With DFT (PBEsol), we obtain for randomly distributed substitutional Ni on Rh sites in rhodium aluminide (RhAl) (space group Pm3̄m) (2.8 defects per 100 lattice sites, i.e. 6% of the Rh sublattice) a minimum interatomic distance r_min for Ni-Ni pairs of 3.04 Å, a shortest Ni–Rh distance of 2.94 Å, a shortest Ni–Al distance of 2.51 Å, a minimum interatomic distance r_min for Rh-Rh pairs of 2.95 Å, a shortest Rh–Al distance of 2.55 Å and a minimum interatomic distance r_min for Al-Al pairs of 2.87 Å. With DFT (PBEsol), we obtain for site-exchange disorder in Ni-Al compound Ni₂Al₃ (space group P3̄m1) (LRO parameter 0.50, ordered = 1, random = 0) (remark: the lattice partly rebuilt itself on relaxing; not fully relaxed) a minimum interatomic distance r_min for Ni-Ni pairs of 2.34 Å, a shortest Ni–Al distance of 2.25 Å and a minimum interatomic distance r_min for Al-Al pairs of 2.47 Å. Calculations on randomly distributed substitutional Ni on Al sites in aluminium (Al) (space group Fm3̄m) (c = 2.9/100 per lattice site) with DFT (PBEsol) yield a minimum interatomic distance r_min for Ni-Ni pairs of 2.99 Å, a shortest Ni–Al distance of 2.61 Å and a minimum interatomic distance r_min for Al-Al pairs of 2.62 Å.